Simulation summary

compound & space group & case & method & remark & result \\
\hline
hexagonal SiC & #186 & Al_Si at the C core of the vacancy-type Frank partial, 4H polytype, b = 1/4[0001], line direction ⟨11-20⟩, fault plane (0001), lowest-energy core found, one defect every 12.3 Å along the line & dielectric-dependent r²SCAN hybrid on r²SCAN geometries & the same calculation in r2SCAN missed its lab check in Si & dislocation binding energy of the defect with charge -1, positive if attractive 0.84 eV \\
Si & Fd-3m & Zr on Si's site at the 30° Shockley partial, Burgers vector 1/6⟨112⟩, line along ⟨110⟩, glide plane (111), core structure: glide set, with its core atoms paired along the line, one defect per 15.4 Å of line & dielectric-dependent r²SCAN hybrid on r²SCAN geometries & the same calculation in r2SCAN missed its lab check & dislocation binding energy of the defect with charge 0, positive if attractive 1.17 eV \\